Simulation summary

Q: What does DFT-PBEsol give for cubic Ca$_{3}$MgN [Pm-3m, no. 221]?
A: The average DOS within approximately ±0.4 eV of the Fermi level is 0.690 states/eV per atom.

Q: What does DFT-HSE06 give for Sb replacing Ru in cubic RuO$_{2}$ [Pa-3, no. 205] (substitution level 1/8)?
A: The average DOS within approximately ±0.4 eV of the Fermi level is 0.319 states/eV per atom.

Q: What does DFT-PBEsol give for a neutral native Si interstitial in tetragonal Sr$_{2}$Zn$_{3}$Al$_{4}$Si [P-4m2, no. 115] (30-atom supercell)?
A: The average DOS within approximately ±0.4 eV of the Fermi level is 0.328 states/eV per atom.

Task: estimate the DFT-HSE06 result for neutral Ag on the Au site (site 1 of 2) in tetragonal Ba$_{8}$Au$_{5}$Ag [I-4, no. 82] (28-atom supercell).
Answer: average DOS within approximately ±0.4 eV of the Fermi level 0.651 states/eV per atom

Q: What does r²SCAN+SOC give for a neutral C-on-N antisite in Hf4TiCN4 [I4/m] (30-atom cell)?
A: The average DOS within approximately ±0.4 eV of the Fermi level is 0.288 states/eV per atom.

Q: What does DFT-PBEsol give for neutral Nb on the Mo site in trigonal TaNb$_{6}$MoC$_{4}$ [P3m1, no. 156] (48-atom supercell)?
A: The average DOS within approximately ±0.4 eV of the Fermi level is 0.469 states/eV per atom.

Task: estimate the DFT-r2SCAN result for a neutral C interstitial defect in tetragonal Ba$_{3}$Ta$_{2}$O$_{7}$ [I4/mmm, no. 139] (24-atom supercell).
Answer: average DOS within approximately ±0.4 eV of the Fermi level 0.215 states/eV per atom

Task: estimate the DFT-r2SCAN result for triclinic La$_{8}$Ru$_{3}$Pt$_{2}$ [P-1, no. 2].
Answer: average DOS within approximately ±0.4 eV of the Fermi level 0.671 states/eV per atom